Simulation summary

formula & symmetry & theory & shear modulus [GPa] & Young's modulus [GPa] \\
\hline
Fe9GaGe2 & #123 & r²SCAN & 69 & 181 \\